DFT results

Compound, System, Theory, Remark, Result
hydroxylated α-Al2O3(0001) termination with 15.3 μ-OH/nm², "Zr atom (in a molecule with no bond to the surface; bonded to 3 N and 5 C) of intact adsorbed ZrCp(NMe2)3, coverage 0.73 per nm²", HSE06 ΔSCF on r²SCAN+rVV10 geometries, not checked against measurements; less sure for a transition metal in a compound, core-level Zr 3d5/2 binding-energy shift (relative to Zr bonded to 3 N and 5 C in gaseous ZrCp(NMe2)3) -0.87 eV
"ZrO2(-111) (monoclinic, hydroxylated, bridging OH at 4.5 nm⁻²)", "surface Zr atom (bonded to 6 O, and to Cl of the adsorbate; 1.5 Å below the adsorbate-free surface's top heavy atom) beside intact adsorbed SiH2Cl2, coverage 0.75 per nm²", PBEsol ΔSCF on r²SCAN+rVV10 geometries, "its lab check passed, but had no case like this; at best metastable, as a reacted form is lower; a bond of the surface opens; less sure for a transition metal in a compound", core-level Zr 3d5/2 binding-energy shift (relative to the substrate's own line) 0.12 eV